Q: What does DD-PBE0 on HSE06 geometries give for P_Si–Mg_Si in 4H-SiC (space group P63mc, No. 186) (4H polytype, charge +1, spin 1, on the quasi-cubic site of Si and the quasi-cubic site of Si, about C1 symmetry, nucleus: Mg with 4 C at 2.08 to 2.15 Å, part of the defect, 2.15 Å from the atom with the most spin) (remark: the isotropic part lacks core polarization)?
A: The ²⁵Mg Fermi contact term a_iso is 6.39 MHz and the axial component b of the ²⁵Mg hyperfine tensor (A∥ = A_iso + 2b) is 1.67 MHz.

Task: estimate the PBEsol result for C diffusion along the Σ11 [1-10] symmetric tilt boundary with a (113) boundary plane in fcc Au (remark: the same calculation in r2SCAN missed its lab check).
Answer: diffusion barrier of interstitial C along [1-10] 0.73 eV and diffusion barrier of interstitial C along [33-2] 0.88 eV

Q: What does PBEsol give for Ag diffusion along the (10-11)[1-210] symmetric tilt grain boundary in hcp Ru (remark: the same calculation in r2SCAN missed its lab check)?
A: The energy of substitutional Ag relative to the lowest-energy Ag configuration there is 0.00 eV and the excess energy of the Ag_Ru–V_Ru defect complex over the most favorable Ag state there is 1.64 eV.

Q: What does rev-vdW-DF2//r2SCAN+rVV10 give for the reaction Hf(HCOO)2* + 2 F* → Hf vacancy + HfF2(HCOO)2(g) at a top Hf atom (originally bonded to 6 F) on HfOF2 in the amorphous phase (A = 1.39 nm² per surface cell) (remark: not checked against measurements; a state may be metastable; one site of one small amorphous model)?
A: The etch product desorption energy is 3.21 eV.

Task: estimate the r2SCAN+rVV10 with HSE06 band edges result for Zn on Mo's site in 2H-MoTe2 (space group P63/mmc) (in the growth that favours it most, with chemical potentials relative to the elements of -1.07 eV for Zn and -0.92 eV for Mo) (remark: not converged with the cell's size; not checked against measurements).
Answer: formation energy (charge 0, Fermi level at VBM) 3.17 eV and midgap formation energy 3.17 eV

Q: What does r2SCAN+rVV10//rev-vdW-DF2 give for the gas-to-solid reaction forming one ZrSi2(s) from ZrCl4(g) and 4 SiH4(g), with 2 SiCl2(g) and 8 H2(g) as by-products (remark: this method missed its lab check, putting depositions too far uphill)?
A: The ZPE-uncorrected reaction energy (electronic energies only) is 3.57 eV, the ΔG at 200 °C with each gas at 1 bar is 0.55 eV, the ΔG at 300 °C with each gas at 1 bar is -0.02 eV and the ΔG at 400 °C with each gas at 1 bar is -0.60 eV.

Q: What does HSE06 give for O_i–Te_Si in diamond cubic Si (space group Fd-3m, No. 227) (μ_tot(q = +1) = 1 μB, μ_tot(q = 0) = 0 μB) (remark: depends on the cell's size)?
A: The ΔQ (+1/0) is 0.45 amu^½ Å and the largest atom displacement on changing charge state, +1/0 is 0.04 Å.

Task: estimate the HSE06 result for the Va_Si defect in HfSiO4 (space group I41/amd, No. 141) (charge +2, spin 2, about Cs symmetry, nucleus: O with 1 Si at 1.65 Å and 2 Hf at 2.15 to 2.25 Å, 2.59 Å from the atom with the most spin) (remark: a lower, rearranged state exists; the state is in doubt).
Answer: principal component of A(¹⁷O) with the smallest absolute value 2.19 MHz, ¹⁷O principal hyperfine coupling constant (middle by magnitude) -11.5 MHz, ¹⁷O principal hyperfine coupling constant (largest in magnitude) -11.9 MHz and core contribution to the ¹⁷O Fermi contact term 7.71 MHz

Q: What does RPBE give for AuAl2 (space group Fm-3m, No. 225) (C1 fluorite lattice, fully relaxed shear along [110] on the (001) plane) (remark: past the first instability in r2SCAN)?
A: The shear force per unit deformed area at 14% shear strain is 6.53 GPa, the shear force per unit deformed area at 17.5% shear strain is 7.98 GPa, the shear force per unit deformed area at 21% shear strain is 8.88 GPa and the shear force per unit deformed area at 24.5% shear strain is 8.54 GPa.

Q: What does HSE06 give for a V_Si(H)_3 complex in the near-interface region of Si4O5N2 on Si(001) (1.0 Å from interface 1 on the Si side) (remark: one site in one model; one charge is only metastable; includes a wider rearrangement of the stack; its depth differs with its charge; this method missed its lab check)?
A: The thermodynamic charge-state transition energy (+3/+2) from the top of the silicon valence band is -1.23 eV.

Q: What does DD-PBE0 on HSE06 geometries give for Sn_Si–Ga_Si in low quartz (SiO2) (charge 0, spin 1/2, about C1 symmetry, nucleus: O with 1 Si at 1.59 Å and 1 Ga at 1.75 Å, 2.78 Å from the atom with the most spin)?
A: The isotropic hyperfine interaction with the oxygen-17 nucleus is -0.56 MHz, the anisotropic part b of the ¹⁷O hyperfine interaction (A∥ = a_iso + 2b) is -2.61 MHz, the ¹⁷O CQ is -5.44 MHz and the Voronoi spin population of the atom is 0.011 electrons.

Task: estimate the B3LYP-D4/C-PCM result for the third transition state in the aqueous cleavage of the Si-N bond of SiF3-NHSi(NH2)3 (a cluster model of silicon nitride) by F⁻ (3 further explicit waters, etchant at 1 mol/L, associative path; at this point: H transfer).
Answer: silicon–nitrogen separation along the bond to the leaving group 1.807 Å and imaginary frequency magnitude 678 cm⁻¹

Q: What does rev-vdW-DF2 give for Sc(N(CH3)2)3 adsorbed on Al/Sc-terminated Al3Sc(111) precovered with 5.4 C2H5 per nm² (2.03 nm² cell)?
A: The longest Sc–N bond in the adsorbed species is 2.03 Å and the length of the C–N bond in the adsorbed state is 1.45 Å.

Task: estimate the DD-PBE0 on HSE06 geometries result for In on Ga's site next to Li on Ga's site in wurtzite GaN (space group P63mc) (charge 0, spin 1, about C1 symmetry, nucleus: N with 3 Ga at 1.94 to 1.96 Å and 1 Li at 2.26 Å, with the most spin).
Answer: a_iso(¹⁴N) 11.4 MHz, ¹⁴N anisotropic hyperfine constant b (A∥ = a + 2b) 16.5 MHz, CQ(¹⁴N) 3.85 MHz and Voronoi spin population of the atom 0.705 electrons

Task: estimate the r2SCAN+rVV10 result for the reaction W(CO)6 → W(CO)5* + CO (neutral ligand's displacement) on hydroxylated m-HfO2(-111) (2.3 terminal OH nm⁻², 2.3 bridging OH nm⁻²) (lateral cell area of 1.31 nm²).
Answer: TS distance between the W and O atoms that become bonded 2.76 Å, d(W–C) at the TS (bond cleaved) 2.50 Å and lower bound on the TS imaginary frequency 153 cm⁻¹

Q: What does B3LYP-D4/C-PCM give for first intermediate, Zn-S oxidation of Zn(OH)(H2O)2-SH (ZnS cluster) by Br2, aq. (3 further explicit waters, etchant at 1 mol/L, multistep oxidation; at this point: with the bond whole and no new group other than water on the metal)?
A: The zinc–sulfur separation along the bond to the leaving group is 2.376 Å.

Task: estimate the HSE06 result for the Mn_Ga defect in monoclinic Ga2O3 (charge -1, spin 5/2, on the Ga site with 6 O at a mean 2.00 Å, about Cs symmetry, nucleus: O with 2 Ga at 1.80 to 1.89 Å and 1 Mn at 2.09 Å, 2.09 Å from the atom with the most spin, mean of 2 alike).
Answer: isotropic hyperfine interaction with the oxygen-17 nucleus -8.44 MHz, anisotropic part b of the ¹⁷O hyperfine interaction (A∥ = a_iso + 2b) -1.10 MHz, ¹⁷O CQ -4.81 MHz, asymmetry of the EFG tensor 0.63, Voronoi spin population of the atom 0.060 electrons and s contribution to the site's PAW-sphere spin magnetisation 0.004 electrons

Task: estimate the transition-state theory on HSE06-D3(BJ)//r2SCAN+rVV10 result for the etch step (*Ge)2(*GeH)Ge(OH) + HCl(g) → (*Ge)2GeCl(OH) + *GeH2 (HCl breaking the Ge-Ge dimer bond) on Ge(100)-(2×1), with one OH and one H on each dimer, and every OH on the same side of the row (at the Ge that starts bonded to O at 1.80, Ge at 2.44, Ge at 2.45 and Ge at 2.51 Å, whose 2.51 Å bond breaks, 1.28 nm² cell) (remark: r2SCAN+rVV10 missed its lab check on barriers; a higher saddle may lie on the way; a lower path may exist; a proton is already shared or passed in the adsorbed state).
Answer: log base 10 of the per-second reaction rate constant of the adsorbed species at 25 °C -14.5, log base 10 of the per-second reaction rate constant of the adsorbed species at 250 °C -2.5 and log base 10 of the per-second reaction rate constant of the adsorbed species at 600 °C 4.0

Task: estimate the r2SCAN-D4/SMD//B3LYP-D4 with no outer waters and a literature proton hydration energy result for the aqueous equilibrium [WO2(H3SiO4)2(H2O)2] ⇌ [WO2(H3SiO4)2(OH)]⁻ + H2O + H⁺ (ligand, in any protonation state: silicate) (remark: the same calculation in ωB97M-V/SMD missed its lab check; the method's mean absolute error on like measurements is 4.0 log units).
Answer: acidity constant pK_a at 25 °C 2.4

Task: estimate the r2SCAN+rVV10 result for the etch step *NiBr + *Br → NiBr2(g) (the Ni is an adatom, and takes Br from the terrace) on Ni(111) with 1.2 Br/nm² on the terrace (A = 0.83 nm² per surface cell).
Answer: Bader charge of the reacting Br at the TS -0.43 e

Task: estimate the r2SCAN result for Rh2Si (space group Pnma, No. 62) (Co2Si structure with b < a < c, under uniaxial tensile stress in the [001] direction).
Answer: E_strain at tensile strain ε = 1% 0.6 meV per atom, E_strain at tensile strain ε = 2.5% 3.9 meV per atom, E_strain at tensile strain ε = 5% 14.7 meV per atom, E_strain at tensile strain ε = 7.5% 31.1 meV per atom, E_strain at tensile strain ε = 10% 50.8 meV per atom and E_strain at tensile strain ε = 12.5% 71.4 meV per atom

Task: estimate the detailed balance with unit sticking on rev-vdW-DF2 result for Al(CH3CH(CH2)CH3)3 adsorbed on Al/Cu-terminated θ-CuAl2(101) (remark: this method missed its lab check on binding energies; some starts fell apart, so it may be short-lived).
Answer: desorption rate constant at 200 °C, log10(k/s⁻¹) 6.3, desorption rate constant at 300 °C, log10(k/s⁻¹) 8.3 and desorption rate constant at 400 °C, log10(k/s⁻¹) 9.7

Task: estimate the HISS result for Va_In–Sn_In in bixbyite In2O3 (space group Ia-3, No. 206) (first In site 6-coordinate by O, mean 2.18 Å, second In site 6-coordinate by O, mean 2.19 Å, spin-only moments 1 μB (charge +1) and 0 μB (charge 0)) (remark: one charge is never the lowest (negative U); the host also self-traps holes; such values missed their lab check).
Answer: emission bandwidth at 0 K for hole capture by a center of charge 0 0.55 eV

Q: What does HSE06 give for the Te_O defect in alpha-Al2O3 (total spin moment of 1 μB in the +5 charge state and 0 μB in the +4 charge state, with a metastable structure in the +4 charge state) (remark: it has rearranged away from the named sites; an unsure charge correction; such energies were too low in their lab check)?
A: The photon energy of vertical emission on electron capture at charge +5, if radiative is 4.91 eV, the vertical photoionisation energy for electron release from charge state +4 is 7.51 eV, the vertical emission energy for radiative capture of a hole by the defect in charge state +4 is 0.61 eV and the optical ionization energy (vertical) for hole detrapping from charge +5 is 3.20 eV.

Q: What does rev-vdW-DF2//r2SCAN+rVV10 give for the removal of one surface atom as CO(g) on diamond(100)-(2×1), with one H on each dimer atom, after adsorbing 7.9 O per nm² (1.01 nm² cell) (remark: not checked against measurements; an upper bound)?
A: The energy of removal at the most favourable site found, using surface ligands where any are needed is 4.54 eV.

Q: What does HSE06 ΔSCF on r2SCAN+rVV10 geometries give for a surface Ti atom (bonded to 5 O, and to Cl of the adsorbate; 0.8 Å below the adsorbate-free surface's top heavy atom) beside intact adsorbed HCl on clean (101) face of TiO2 in the anatase structure (θ = 0.86 nm⁻²) (remark: its lab check passed, but had no case like this; less sure for a transition metal in a compound)?
A: The Ti 2p3/2 binding energy shift relative to the substrate peak is -0.09 eV.

Q: What does r2SCAN give for WC (space group P-6m2) (WC-type structure, in shear on (11-20) along [0001], other stresses relaxed)?
A: The shear force per unit deformed area at 1.4% shear strain is 4.44 GPa, the shear force per unit deformed area at 3.5% shear strain is 11.0 GPa, the shear force per unit deformed area at 7% shear strain is 21.3 GPa, the shear force per unit deformed area at 10.5% shear strain is 30.2 GPa, the shear force per unit deformed area at 14% shear strain is 37.1 GPa and the shear force per unit deformed area at 17.5% shear strain is 40.8 GPa.

Q: What does RPBE//rev-vdW-DF2 give for the surface reaction cyclo[C(CH3)(SiI3)CHCHCHCH]* → (MeCp)* + SiI3* on the Sc/Si-terminated ScSi(010) slab, axes labelled so that c < a < b (remark: it probably has a faster way to split; only an estimate, as no saddle converged; a reactant or product has no intact minimum)?
A: The transition-state level on the energy profile, with the gas-phase reactant as zero is -0.42 eV.

Task: estimate the LAK with a full core hole on r2SCAN geometries result for an O atom (neighbours Ga at 2.05 Å (which has 5 O), In at 2.13 Å (4 O), Ga at 2.14 Å (6 O), In at 2.17 Å (6 O)) in amorphous InGaO_x (In/Ga = 1/2) (defect-free quenched configuration #1, spectral broadening 1 eV, measured ZnO peak used as the energy calibration standard) (remark: such values missed their lab check; a learned potential made the glass).
Answer: X-ray absorption onset E_onset at the O K edge (0.25 Mb criterion) 531.69 eV, E_centroid (O K-edge XAS, 528–548 eV) 538.43 eV, energy of the 1st of 2 peaks in the oxygen K-edge X-ray absorption spectrum 533.8 eV and O K-edge photoabsorption peak location (no. 2 of 2) 538.8 eV

Task: estimate the B3LYP-D4/C-PCM result for the aqueous cleavage of the Si-O bond of Si(OH)3-OGe(OH)3 (a cluster model of SiGe's oxide) by F⁻ with NH4⁺ (3 further explicit waters, etchant at 1 mol/L, its parts already together, associative path) (remark: this method missed its lab check).
Answer: ΔG(lower → upper point) at T = 25 °C using the barrier-determining pair from ωB97M-V 42.4 kJ/mol

Task: estimate the rev-vdW-DF2 result for an ordered monolayer of the alcohol C4H10O (R-OH → RO* + ½ H2, R = butyl) on unmodified platinum (111) (3.75 molecules/nm², 1 per cell).
Answer: number of gauche torsions along the tails, Ng 0 per cell, mean number of surface anchoring bonds 1 per molecule and d(O_mol–Pt_surf) 2.01 Å

Q: What does r2SCAN+rVV10 on rescaled PBEsol geometries give for the step along [0-11] (that of faces tilted towards (100)) on the (211) surface of W (space group Im-3m, No. 229) (no reconstruction, monolayer-high, from the (311) vicinal surface with 7.3 Å wide terraces) (remark: such dipoles came out smaller than the few measured ones)?
A: The dipole moment per step-edge period μ_step (positive for a work function decrease) is 0.241 D.